Computed values

At the PBEsol level, Ta2WReP4 (P-6m2) shows a mean atomic volume of 14.7 Å³/atom.

At the r²SCAN+rVV10 level, Al₄NbNi₃ (Pm) shows a mean atomic volume of 13.2 Å³/atom.

At the PBEsol level, B5P2AsSb2 (C2) (remark: doubtful) shows a CBM effective mass of 0.29 mₑ.

At the r²SCAN+SOC level, Al₃VZr₂ (R3̄m) ([0001] axis strained uniaxially by +2.4%) shows a D(E) averaged from about 0.2 eV below to about 0.2 eV above E_F of 0.732 states/eV per atom, a maximum local spin moment of 1.427 Bohr magnetons and a max. abs. orbital moment on a single atom of 0.040 Bohr magnetons.

At the r2SCAN level, Sn5S3Te2 (C2/m) shows a ΔH_f of -0.33 eV/atom.

At the HSE06 level, HfMo5Ge2 (P-4m2) shows a calculated band-gap energy of 0.00 eV.

According to vdW-DF3-opt2, Al4NP3 (P3m1) has a mean atomic volume of 17.9 Å³/atom.

At the LDA level, Li₂NaS₉ (Imm2) shows a mean atomic volume of 18.5 Å³/atom.

At the WC level, Hf6NiSb2 (P-62m) shows a D(E) averaged from about 0.2 eV below to about 0.2 eV above E_F of 0.617 states/eV per atom.

According to HSEsol, HfMn₃Ti₂V₆ (Immm) has a mean atomic volume of 13.1 Å³/atom.

According to MS-B86bl, C₃Nb₂Ti₂ (I4/mmm) has a D(E) averaged from about 0.2 eV below to about 0.2 eV above E_F of 0.567 states/eV per atom.

At the HSE06 level, ErPtBi (F-43m) (+2% biaxial strain in the (001) plane) shows a calculated band-gap energy of 0.00 eV.

According to r2SCAN, AuCdCs₂I (P4/nmm) (at 4 GPa) has a softest optical mode frequency at q = 0 (negative if unstable) of 11.59 cm-1.

At the MACE-MPA-0 (machine-learned potential) level, K₂O₄PTl (Imm2) shows a mean atomic volume of 18.2 Å³/atom.

At the r2SCAN level, CSn₃ (P6₃mc) shows a D_calc of 6.369 g/cm^3, a mean nearest-neighbour distance of 2.357 Å, a unit cell dimension a of 3.449 Å, a c of 18.64 Å and an average first-shell bond length around the Sn site of 2.741 Å.

At the MACE-MPA-0 (machine-learned potential) level, Ba3CaFeRuO9 (P3m1) shows a mean atomic volume of 14.6 Å³/atom.

According to r2SCAN, Al₂AsIn₃N₄ (R3m) ((101̄0)-plane biaxial strain: -3%) (remark: without LO-TO splitting) has a maximum zone-center phonon frequency (no LO-TO splitting) of 771 cm-1.

According to PBEsol, tetragonal KN₃ ([100] axis strained uniaxially by -2%) has a calculated minimum vertical band gap of 4.154 eV.

At the PBEsol level, HfIr₆Sc₄Ti (C2/m) ((100)-plane biaxial strain: -1%) shows a mean atomic volume of 16.0 Å³/atom.

At the HSE12 level, Al₄CuPt₂ (P4/mmm) shows a D(E) averaged from about 0.2 eV below to about 0.2 eV above E_F of 0.263 states/eV per atom.

According to mTASK, CrFe₃Zr₂ (R3̄m) (remark: not the ground state) has a calculated band-gap energy of 0.00 eV.

According to HSE06, NiAg2Sn2 (P-6m2) has a D(E) averaged from about 0.2 eV below to about 0.2 eV above E_F of 0.286 states/eV per atom.

According to PBEsol, chalcopyrite GaLiTe₂ (I4̄2d) has a stiffness matrix element C33 of 41.47 GPa, a stiffness matrix element C44 of 18.40 GPa, a VRH Poisson's ratio of 0.316, an aggregate compressional wave velocity V_P of 3.132 km/s, a shear sound speed (polycrystalline) of 1.626 km/s and a Debye temperature from elastic constants of 175.6 K.

At the r2SCAN level, LaLuO₆Y₂ (P3m1) (ε_biax = -1.5% in the (0001) plane, all other strains zero) shows a softest optical mode frequency at q = 0 (negative if unstable) of 71.71 cm-1, a mean electronic dielectric constant ε_∞ of 4.274, a long-wavelength refractive index n_∞ averaged over polarisation directions of 2.067 and a birefringence n_∥ − n_⊥ relative to the optic axis of -0.047.